DFT results

La2CeIr9 (space group R3m) by WC (remark: doubtful: it includes the strain energy of another functional's geometry) → energy of mixing from LaIr3 and CeIr3 in the R-3m structure 2.233 meV/atom